crystal	space group	system	functional	remark	result
Ba4Bi3	I-43d	-0.75% biaxial strain in the (111) plane	PW91	doubtful	density of states within about 0.4 eV of the Fermi level 0.606 states/eV per atom
TiMo2NbS8	P3m1, no. 156	(0001) plane strained biaxially by +2%	PBE+D3(BJ)	-	density of states within about 0.4 eV of the Fermi level 0.324 states/eV per atom; energy relative to the unstrained cell 10.04 meV/atom; mean in-plane stress, positive in tension 4.710 GPa